Calculated properties

[DFT-LDA] trigonal GaIn5P4Sb2 (P3m1, no. 156), neutral In vacancy (V_In) (site 5 of 5), supercell of 36 atoms (remark: doubtful: the moment doesn't fit the electron count, so bands are partly filled on this k-mesh): total spin magnetic moment of the cell = 0.526 Bohr magnetons, largest single-site spin moment (m_max) = 0.090 Bohr magnetons
[DFT (PBEsol)] tetragonal AsSr2 (I4/mmm, no. 139), neutral As self-interstitial (As_i), supercell of 30 atoms (remark: doubtful): total spin magnetic moment of the cell = 0.997 Bohr magnetons
[BLYP] orthorhombic Cs2H2Pd (Pnnm, no. 58), neutral H vacancy (V_H), supercell of 30 atoms: total spin magnetic moment of the cell = 1 Bohr magnetons, largest single-site spin moment (m_max) = 0.467 Bohr magnetons
[rVV10] 1T-NbSe2 (P-3m1), V substituting for Nb, 1 in 9 (remark: doubtful): total spin magnetic moment of the cell = 1.986 Bohr magnetons
[r2SCAN+D3(BJ)] CuCNS (P63mc), Ta substituting for Cu, 1 in 8: total spin magnetic moment of the cell = 2 Bohr magnetons
[DFT (PBEsol)] tetragonal Ga2Te3 (I41md, no. 109), Ti-for-Ga substitution (Ti_Ga), 1/12 substitution: total spin magnetic moment of the cell = 1 Bohr magnetons, largest single-site spin moment (m_max) = 0.758 Bohr magnetons
[DFT (r2SCAN)] Ga3Al3N5P (Pm), neutral Ga vacancy (site 2 of 3), 24-atom cell: total spin magnetic moment of the cell = 1 Bohr magnetons, largest single-site spin moment (m_max) = 0.551 Bohr magnetons
[DFT (r2SCAN)] delafossite CuO2Y (R-3m, no. 166), P-for-Cu substitution (P_Cu), 1/13 substitution: total spin magnetic moment of the cell = 2 Bohr magnetons, largest single-site spin moment (m_max) = 0.485 Bohr magnetons
[DFT (PBEsol)] monoclinic Br2O5Sb4 (P21/c, no. 14), neutral Br vacancy (V_Br), supercell of 44 atoms (remark: doubtful: the cell isn't fully relaxed): total spin magnetic moment of the cell = 1 Bohr magnetons, largest single-site spin moment (m_max) = 0.098 Bohr magnetons
[DFT (r2SCAN)] tetragonal Cs5CuO2Te (P4/mmm, no. 123), Cd-for-Cu substitution (Cd_Cu), 1/4 substitution (remark: doubtful: the moment doesn't fit the electron count, so bands are partly filled on this k-mesh): total spin magnetic moment of the cell = 0.750 Bohr magnetons, largest single-site spin moment (m_max) = 0.007 Bohr magnetons
[r2SCAN+rVV10] orthorhombic InN4PZn2 (Pmn21, no. 31), Fe-for-Zn substitution (Fe_Zn), 1/8 substitution: total spin magnetic moment of the cell = 4 Bohr magnetons, largest single-site spin moment (m_max) = 3.275 Bohr magnetons
[M06-2X] rhombohedral Ga3InP2Sb2 (R3m, no. 160), neutral Sb vacancy (V_Sb) (next to 1 Ga and 3 In), supercell of 32 atoms (remark: doubtful): total spin magnetic moment of the cell = 0.500 Bohr magnetons, largest single-site spin moment (m_max) = 0.169 Bohr magnetons
[PBEsol+U] triclinic FeLa2O6Sc (P-1, no. 2), neutral O self-interstitial (O_i), supercell of 30 atoms (remark: not the ground state): total spin magnetic moment of the cell = 15 Bohr magnetons, largest single-site spin moment (m_max) = 4.113 Bohr magnetons
[MS-PBEl] rhombohedral Cl6InTiTl2 (R-3, no. 148), Mn-for-Ti substitution (Mn_Ti), 1/4 substitution: total spin magnetic moment of the cell = 7 Bohr magnetons, largest single-site spin moment (m_max) = 4.507 Bohr magnetons
[DFT (PBEsol)] rhombohedral GaMgO4Sc (R3m, no. 160), Ag-for-Mg substitution (Ag_Mg), 1/4 substitution: total spin magnetic moment of the cell = 0.999 Bohr magnetons, largest single-site spin moment (m_max) = 0.393 Bohr magnetons
[DFT (PBEsol)] tetragonal As5In6Sb (P-4m2, no. 115), Zn-for-In substitution (Zn_In) (site 3 of 3), dopant: Zn, 8.33% (remark: doubtful): total spin magnetic moment of the cell = 0.377 Bohr magnetons, largest single-site spin moment (m_max) = 0.041 Bohr magnetons